amorphous TiO2 with 4.1 OH per nm², HfCl4 adsorbed on a full inhibitor layer of ethanol (bound by EtOH + OH* → C2H5O* + H2O; 4.1 per nm²), 1.46 nm² cell by transition-state theory on optB88-vdW//r2SCAN+rVV10 (remark: not checked against measurements; one patch of a glass that a learned potential made; with estimated vibrations) -> kB T² d ln k_des/dT for molecular desorption at 250 °C 1.73 eV, common logarithm of k_des in s⁻¹ for the molecularly adsorbed species leaving intact at 150 °C -2.1, common logarithm of k_des in s⁻¹ for the molecularly adsorbed species leaving intact at 250 °C 1.8, common logarithm of k_des in s⁻¹ for the molecularly adsorbed species leaving intact at 350 °C 4.5
reduced-density amorphous InGaZnO₄ (ρ = 5.53 g cm⁻³), Ga atom (with a share of the trapped electrons; neighbours O at 1.87, 1.87 and 1.88 Å; nearest metal In at 2.60 Å; 3.42 Å from the defect) at interstitial H (charge -1; as a hydroxyl; nearest metals Zn at 2.3 Å, In at 2.6 Å, Zn at 2.9 Å, In at 2.9 Å and Ga at 2.9 Å) by DFT-r2SCAN (remark: a learned potential made the glass; metals trap two of the electrons, and in HSE06 such forms are almost never as stable as charge +1) -> change in atomic-sphere s occupancy Δns (same atom, with the defect minus without) 0.08